Calculated properties

Ca<sub>2</sub>NiAu<sub>3</sub>Ga<sub>4</sub> in P-4m2 by DFT (PBEsol) (remark: without LO-TO splitting) → highest Γ-point phonon frequency 226 cm-1
MgSn<sub>3</sub>N<sub>4</sub> in Pm-3m by hybrid DFT (HSE06) (remark: without LO-TO splitting) → highest Γ-point phonon frequency 441 cm-1